Computed values

With r2SCAN meta-GGA, we obtain for the (021) surface of MgRu2P (Cmcm) a surface energy σ of 1.80 J m-2.
Calculations on the (100) surface of Lu2MoO6 (C2/c) with r2SCAN meta-GGA yield a surface energy σ of 1.03 J m-2.
Calculations on the (01-18) surface plane of bismuth selenide (Bi8Se3) (R-3m, no. 166) with r²SCAN+rVV10 yield a surface energy σ of 0.51 J m-2.
Calculations on the (112) surface plane of zirconium palladium antimonide (ZrPdSb) (Pnma, no. 62) with DFT (PBEsol) yield a surface energy σ of 1.30 J m-2.
With r2SCAN meta-GGA, we obtain for the (011) surface of CaGd4O7 (P-1) a surface energy σ of 1.05 J m-2.
Calculations on the (241) surface plane of scandium zirconium nitride (Sc6Zr2N) (C2/c, no. 15) with r2SCAN meta-GGA yield a surface energy σ of 1.33 J m-2.
Calculations on the (331) surface plane of magnesium zinc telluride (Mg3ZnTe4) (P-43m, no. 215) with r²SCAN+rVV10 yield a surface energy σ of 0.55 J m-2.
With r²SCAN+rVV10, we obtain for GeHf3O8 (110) (I-42m, no. 121) a surface energy σ of 1.92 J m-2.